reaction IrF* → Ir* + F* on Ir(211) precovered with 7.3 CO per nm², periodic surface cell of 1.09 square nanometres by RPBE//rev-vdW-DF2 (remark: the layer rearranges into a lower form than its reference; the layer has a lower arrangement that the search missed) -> reverse activation barrier from the separately adsorbed products 0.23 eV